First-principles data

| Formula | System | Functional | Remark | Quadrupole coupling C_Q of ¹⁷O [MHz] |
|---|---|---|---|---|
| a-InGaZnO4 at a low density of 5.24 g/cm³ | O atom (bonded to 2 Ga and 1 Zn; 3.11 Å from the defect) at an O vacancy holding one H (charge -1; as H on metal; the missing O was bonded to 1 Ga and 2 Zn; nearest metals Zn at 1.3 Å, Zn at 1.6 Å, Ga at 1.7 Å, In at 3.1 Å and Zn at 3.5 Å) | LAK on r2SCAN geometries | such values missed their lab check; a learned potential made the glass; metals trap two of the electrons, and in HSE06 such forms are almost never as stable as charge +1 | 3.42 |